Computed values

formula & space group & theory & result \\
\hline
Sr2Zn4InAl3 & P-4m2, No. 115 & r²SCAN & imaginary part of the interband dielectric function at 3 eV 17; imaginary part of the interband dielectric function at 5 eV 4.0 \\
MoCoGa & F-43m, No. 216 & r²SCAN & Pugh ratio (K/G) 2.06; longitudinal sound velocity 6.22 km s⁻¹; transverse sound velocity 3.38 km s⁻¹; average sound velocity 3.77 km s⁻¹; Debye temp. 460 K; lower limit of lattice thermal conductivity 1.2 W/mK \\
AgBiIn4Se8 & R3m & HSE06 & calculated bandgap 0.18 eV \\
Cs3MoF7 & P4/mbm & r²SCAN+U shifted to the HSE06 gap & n(0) 1.57; optical dielectric constant 2.46; 589 nm refractive index 1.58; Δn (long-wavelength limit) 0.016; double refraction for 589 nm light 0.018; direct optical absorption onset E_onset at 1 μm⁻¹ 5.49 eV \\
RuZnSi4 & I4/mcm, No. 140 & r²SCAN & orbital-resolved DOS at E_F for Ru 4d (eV⁻¹ per Ru atom) 0.074; orbital-resolved DOS at E_F for Zn 3d (eV⁻¹ per Zn atom) 0.002; orbital-resolved DOS at E_F for Si 3p (eV⁻¹ per Si atom) 0.053 \\
Sr2ZnCoO2S2 & P3m1, No. 156 & HSE06 & calculated bandgap 3.51 eV \\
Cs3NaPb2F9 & P-3m1, No. 164 & r²SCAN & n(Cs 5p) per atom summed over filled states 5.9; centroid of the occupied Cs 5p PDOS (E_F = 0) -7.16 eV; n(Pb 6s) per atom summed over filled states 1.6; centroid of the occupied Pb 6s PDOS (E_F = 0) -5.52 eV; n(Pb 6p) per atom summed over filled states 0.7; centroid of the occupied Pb 6p PDOS (E_F = 0) -4.66 eV \\
La3Rh7P4 & C2/m, No. 12 & r²SCAN & density of states at the Fermi level 0.64 per eV per atom \\
Cs2SnW3O12 & C2, No. 5 & r²SCAN & average volume per atom 15.7 Å³/atom \\
CrMn6Ga3 & P21/m, No. 11 & r²SCAN & magnetic moment on the chromium atom -3.10 Bohr magnetons \\
BaBi2S4 & P-6, No. 174 & r²SCAN+rVV10 & electron band mass 0.52 m_0 \\
Bi2SnS4 & C2/m, No. 12 & r²SCAN+rVV10 & electron effective mass along [010] 0.18 m_0; effective mass m_n* for electrons 5° away from the c axis 0.23 m_0; electron effective mass at 5° from the normal to the bc plane 2.3 m_0 \\
YZrNi8B2 & P6/mmm, No. 191 & r²SCAN & n(B 2p) per atom summed over filled states 2.7; centroid of the occupied B 2p PDOS (E_F = 0) -4.82 eV \\
BaCu2GeS4 & I-42m, No. 121 & r²SCAN+SOC & SOC-induced valence-band spin splitting 0.00 meV; conduction-electron spin splitting 0.00 meV \\
RbPb2UBr8 & P2/m, No. 10 & r²SCAN+U & hole effective mass along [101] 1.1 m_0 \\
CsCoC4O4 & I-4, No. 82 & r²SCAN & Pugh ratio (K/G) 2.53; longitudinal sound velocity 2.53 km s⁻¹; transverse sound velocity 1.29 km s⁻¹; average sound velocity 1.44 km s⁻¹; Debye temp. 162 K; lower limit of lattice thermal conductivity 0.41 W/mK \\
LaZn2 & Imma & r²SCAN & elastic constant C11 113 GPa; elastic constant C12 34.6 GPa; elastic constant C13 34.4 GPa; elastic constant C22 94.9 GPa; elastic constant C23 48.7 GPa; elastic constant C33 49.1 GPa \\
Cu15Al4Si & P4/mmm, No. 123 & r²SCAN & λ_dip (reflectance) 530 nm; reflectance at the dip 45 % \\
BaV12S16 & Cm, No. 8 & r²SCAN & valence-band effective DOS at room temperature 1.9e+20 cm^-3; ΔE to next VB (same spin) 0.06 eV; energy spacing ΔE between the α- and β-spin valence-band tops 0.03 eV \\
BaZnInSn2 & I-4m2 & r²SCAN & n(Ba 5p) per atom summed over filled states 6.0; centroid of the occupied Ba 5p PDOS (E_F = 0) -14.69 eV; n(Zn 3d) per atom summed over filled states 10; centroid of the occupied Zn 3d PDOS (E_F = 0) -7.65 eV; n(In 5s) per atom summed over filled states 1.3; centroid of the occupied In 5s PDOS (E_F = 0) -5.95 eV \\
CsLi2F3 & Cmcm, No. 63 & r²SCAN & average volume per atom 16.2 Å³/atom \\
K2FeIrO6 & Fm-3m, No. 225 & r²SCAN+U & orbital-resolved DOS at E_F for Fe 3d (eV⁻¹ per Fe atom) 0.080; orbital-resolved DOS at E_F for Ir 5d (eV⁻¹ per Ir atom) 1.40; orbital-resolved DOS at E_F for O 2p (eV⁻¹ per O atom) 0.43 \\
Co2Fe3P6TeO24 & P1 & r²SCAN+U & elastic constant C11 170 GPa; elastic constant C12 79.2 GPa; elastic constant C13 80.1 GPa; elastic constant C22 194 GPa; elastic constant C23 94.9 GPa; elastic constant C33 207 GPa \\
ScTiAu4Al2 & P4/mmm, No. 123 & r²SCAN & electric field gradient V_zz at Sc -0.09 ×10²¹ V/m²; Sc-site field-gradient asymmetry parameter 0.00; abs(C_Q) for Sc 0.472 MHz; maximum scandium nuclear quadrupole resonance (NQR) frequency 0.101 MHz; electric field gradient V_zz at Ti 0.25 ×10²¹ V/m²; Ti-site field-gradient asymmetry parameter 0.00 \\